Computed values

Mn3Cd2O8 (space group C2/m, monoclinic) (+3% biaxial strain in (010), no Poisson relaxation) was studied in PET-OMat-S (machine-learned potential), where its strain energy per atom equals 18.41 meV per atom and its mean in-plane stress (negative in compression) equals 7.712 GPa.
HgPbSe2 (space group P3m1, trigonal) was studied in rVV10, where its calculated minimum direct energy gap equals 0.442 eV.
AlAg (space group R-3m) was studied in DFT-r2SCAN (remark: doubtful), where its ⟨vF⟩ equals 9.648 10⁵ m/s.
Within PET-OMat-S (machine-learned potential), Sr3SeTe2 (space group P-6m2) is found to have a lowest zone-center optical phonon frequency (negative if imaginary) of 47.92 cm-1.
cubic ZrN (+0.75% (001) biaxial strain) was studied in PET-MAD-S 1.6 (machine-learned potential) (remark: without LO-TO splitting), where its maximum zone-center phonon frequency (no LO-TO splitting) equals 480 cm-1.
Within DFT-PBEsol, LiCaMg2 (space group P4/mmm) (+1.2% biaxial strain in the (001) plane) is found to have a lowest zone-center optical phonon frequency (negative if imaginary) of 155.4 cm-1.
Within rev-vdW-DF2, SnMnN2 (space group P3m1, trigonal) (-0.75% (0001) biaxial strain) is found to have an average DOS within approximately ±0.2 eV of the Fermi level of 0.445 states/eV per atom, a spin polarization near the Fermi level of -23.74 %, a maximum atom-resolved spin moment of 2.135 Bohr magnetons, a strain energy per atom of 1.576 meV per atom and a mean in-plane stress (negative in compression) of -1.873 GPa.
WSnNa2O6 (space group R-3, rhombohedral) was studied in DFT-PBEsol, where its calculated minimum direct energy gap equals 3.053 eV.